Within r²SCAN, yttrium tin antimonide (YSn<sub>3</sub>Sb<sub>4</sub>) (No. 221) (remark: doubtful: the cell and its end members may not have kept one structure) is found to have an energy relative to the composition-weighted average of SnSb and YSb in their Fm-3m forms of 93.22 meV per atom. Within LDA, Y3SnSb4 (Pm-3m) (remark: doubtful: the cell and its end members may not have kept one structure) is found to have an energy relative to the composition-weighted average of SnSb and YSb in their Fm-3m forms of 80.38 meV per atom.